First-principles data

| formula | theory | remark | Allen-Feldman thermal conductivity at 300 K [W/mK] | coefficient of thermal diffusivity at 300 K [mm²/s] |
|---|---|---|---|---|
| glassy Al$_{24.9}$Zr$_{10}$Nb$_{2.2}$O$_{62.9}$ | r2SCAN+rVV10 | a learned potential made the glass; this method failed its lab check; its conductivities tend to be low | 1.18 | 0.472 |
| amorphous La54Hf46 oxynitride with 33% N | r2SCAN+rVV10 | a learned potential made the glass; this method failed its lab check; its conductivities tend to be low | 0.719 | 0.340 |
| amorphous Hf56Zr44 oxide | r2SCAN+rVV10 | a learned potential made the glass; this method failed its lab check; its conductivities tend to be low | 0.899 | 0.353 |
| glassy Si$_{16.7}$Te$_{16.7}$O$_{66.7}$ | r2SCAN+rVV10 | a learned potential made the glass; this method failed its lab check; its conductivities tend to be low | 0.590 | 0.306 |
| glassy La$_{18.2}$Zr$_{14.5}$Hf$_{3.6}$O$_{63.6}$ | r2SCAN+rVV10 | a learned potential made the glass; this method failed its lab check; its conductivities tend to be low | 0.802 | 0.351 |
| amorphous Zn65Zr28Ga7 oxide | r2SCAN+rVV10 | a learned potential made the glass; this method failed its lab check; its conductivities tend to be low | 0.899 | 0.333 |
| amorphous P10Se77S13 | r2SCAN+rVV10 | a learned potential made the glass; this method failed its lab check; its conductivities tend to be low | 0.125 | 0.0985 |
| glassy Sn$_{24.5}$Zn$_{13.2}$O$_{62.3}$ | r2SCAN+rVV10 | a learned potential made the glass; this method failed its lab check; its conductivities tend to be low | 0.818 | 0.319 |
| glassy silicon (2.285 g/cc) | r2SCAN+rVV10 | a learned potential made the glass; this method failed its lab check; its conductivities tend to be low | 0.833 | 0.504 |
| glassy La$_{18.7}$Hf$_{13.4}$Bi$_{5.2}$O$_{62.7}$ | r2SCAN+rVV10 | a learned potential made the glass; this method failed its lab check; its conductivities tend to be low | 0.687 | 0.314 |
| amorphous Ti56Nb44 oxide | r2SCAN+rVV10 | a learned potential made the glass; this method failed its lab check; its conductivities tend to be low | 0.933 | 0.394 |
| glassy BCN:H (37 at.% B, 27 at.% C, 31 at.% N and 5 at.% H, 2.925 g/cc) | r2SCAN+rVV10 | a learned potential made the glass; the glass is under strong stress; this method failed its lab check; its conductivities tend to be low | 1.98 | 0.855 |